Simulation summary

## GeTi<sub>3</sub>O<sub>8</sub> in C2/m, No. 12
DFT-PBEsol results
crystallographic density D<sub>x</sub>: 4.708 g/cm³
mean nearest-neighbor separation: 1.916 Å
length of lattice vector a: 9.097 Å
lattice constant b: 5.866 Å
unit-cell edge length c: 4.551 Å
∠(a, c) of the conventional cell: 90.15 °

## Al<sub>3</sub>PAs<sub>2</sub> in I-4m2, No. 119
LAK results
K<sub>0</sub>: 78 GPa

## cubic BaTiO<sub>3</sub> in Pm-3m, No. 221, -3% biaxial strain in the (001) plane
GW (G₀W₀@PBE) results
computed smallest valence-to-conduction band gap at the same k-point: 3.216 eV
experiment: unstrained BaTiO3 (Pm-3m): band gap = 3.41 eV (thermal gap from high-temperature equilibrium conductivity (above 600 C), conductivity minimum vs PO2)

## hcp Hf in P6<sub>3</sub>/mmc, No. 194
DFT-PBEsol results
lowest zone-center optical phonon frequency (negative if imaginary): 79.75 cm⁻¹

## VTi2NbSi8 in Amm2
PET-OMAD-S (machine-learned potential) results
cell volume per atom: 13.8 Å3/atom

## ordered AlAs<sub>0.625</sub>Sb<sub>0.375</sub> in Cm, No. 8
PET-OMat-S (machine-learned potential) results
K<sub>0</sub>: 59 GPa

## CaBGeP in P4/nmm, No. 129
MACE-MPA-0 (machine-learned potential) results
E<sub>f</sub>: -0.32 eV/atom

## beta-tridymite SiO2 in P63/mmc, +0.8% uniaxial strain along [0001]
DFT-PBEsol results
length of lattice vector a: 5.248 Å
unit-cell edge length c: 8.651 Å
crystallographic density D<sub>x</sub>: 1.934 g/cm³
mean nearest-neighbor separation: 1.612 Å
shortest O nearest-neighbour distance: 1.611 Å
d<sub>max</sub> from O to its first coordination shell: 1.616 Å
experiment: unstrained SiO2 (tridymite, P63/mmc): a = 5.05, c = 8.26 Å (single crystal, hexagonal); unstrained SiO2 (β-tridymite, P63/mmc): density = 2.22 g/cm³ (high-temperature form)